* Sr2ZrPbO6 (space group No. 146): HLE17 effective mass of electrons 0.52 mₑ
* W3ZrS7Te (space group No. 156), +1.6% biaxial strain in (0001), no Poisson relaxation: HSE06+D3(BJ) DOS near E_F (about ±0.4 eV) 0.122 states/eV per atom
* La2BiAsO4Te2 (space group No. 38): r2SCAN formation energy -2.0 eV per atom
* VPd6In (space group P4/mmm), at 2.5 GPa: HSE06 computed band-gap energy 0.0 eV
* LuGeTeO6 (space group P312): r2SCAN (remark: doubtful: the average over energy may be far from the value at the Fermi level itself, and can even change the other way) DOS near E_F (about ±0.2 eV) 0.459 states/eV per atom
* Rb2BaZn2S4 (space group C2/m): r2SCAN bulk modulus 23 GPa
* DyInSe2 (space group No. 166): HSE06 (remark: doubtful: the run may have ended in a false, metastable or unconverged electronic or spin state) DOS near E_F (about ±0.2 eV) 0.881 states/eV per atom, spin polarisation near the Fermi level -84.41 %, largest atomic spin magnetic moment 4.771 Bohr magnetons
* K2MgZrSe3S (space group No. 12), C2/m ordering, 44% unlike pairs: M05 computed band-gap energy 2.7 eV